Crystal & Space group & Theory & Result \\
\hline
LaNiAl₂ & Cmcm, orthorhombic & r²SCAN & average QTAIM charge of La 1.31 e; average QTAIM charge of Ni -2.92 e; average QTAIM charge of Al 0.80 e \\
Cs₂MnBr₅ & P4/mmm, tetragonal & r2SCAN+U+rVV10 & average QTAIM charge of Cs 0.86 e; average QTAIM charge of Mn 1.43 e; average QTAIM charge of Br -0.63 e \\
Ba₂PuAmO₆ & Immm, orthorhombic & r2SCAN+U & average QTAIM charge of Ba 1.59 e; average QTAIM charge of Pu 2.40 e; average QTAIM charge of Am 2.28 e; average QTAIM charge of O -1.31 e \\
Fe₅Ir₆Ga & Cmmm, orthorhombic & r²SCAN & average QTAIM charge of Fe 0.85 e; average QTAIM charge of Ir -0.85 e; average QTAIM charge of Ga 0.82 e \\
BaCaGaGe & Amm2 & r²SCAN & average QTAIM charge of Ba 1.16 e; average QTAIM charge of Ca 1.35 e; average QTAIM charge of Ga -1.05 e; average QTAIM charge of Ge -1.45 e \\
Li₆MnFe₃(PO₄)₆ & P1, triclinic & r2SCAN+U & average QTAIM charge of Li 0.92 e; average QTAIM charge of Mn 1.96 e; average QTAIM charge of Fe 2.06 e; average QTAIM charge of P 3.88 e; average QTAIM charge of O -1.54 e \\
NbMnB₄ & Pbam, orthorhombic & r²SCAN & average QTAIM charge of Nb 1.60 e; average QTAIM charge of Mn 0.68 e; average QTAIM charge of B -0.57 e \\
YNiP₂ & P4/nmm, tetragonal & r²SCAN & average QTAIM charge of Y 1.75 e; average QTAIM charge of Ni 0.03 e; average QTAIM charge of P -0.89 e \\
Ce5NiPb3 & P63/mcm & r²SCAN & average QTAIM charge of Ce 1.27 e; average QTAIM charge of Ni -1.24 e; average QTAIM charge of Pb -1.70 e \\
Ti5IrZn2 & I4/mmm & r²SCAN & average QTAIM charge of Ti 1.03 e; average QTAIM charge of Ir -2.97 e; average QTAIM charge of Zn -1.09 e \\
CoGa₃ & P4₂/mnm, tetragonal & r²SCAN & average QTAIM charge of Co -0.57 e; average QTAIM charge of Ga 0.19 e \\
Mg₆Ga₅Ge & Cmmm, orthorhombic & r²SCAN & average QTAIM charge of Mg 1.53 e; average QTAIM charge of Ga -1.48 e; average QTAIM charge of Ge -1.78 e \\
Rb₂K₃NpO₆ & C2/m, monoclinic & r²SCAN & average QTAIM charge of Rb 0.83 e; average QTAIM charge of K 0.84 e; average QTAIM charge of Np 2.85 e; average QTAIM charge of O -1.17 e \\
ferric arsenate & P1̄, triclinic & r2SCAN+U & average QTAIM charge of Fe 1.98 e; average QTAIM charge of As 2.88 e; average QTAIM charge of O -1.21 e \\
Na₇Y₂(P₃O₁₀)(P₂O₇)₂ & P2/c, monoclinic & r²SCAN & average QTAIM charge of Na 0.91 e; average QTAIM charge of Y 2.34 e; average QTAIM charge of P 3.87 e; average QTAIM charge of O -1.59 e \\
ThNiPH & P4/nmm, tetragonal & r²SCAN & average QTAIM charge of Th 1.96 e; average QTAIM charge of Ni -0.11 e; average QTAIM charge of P -1.17 e; average QTAIM charge of H -0.68 e \\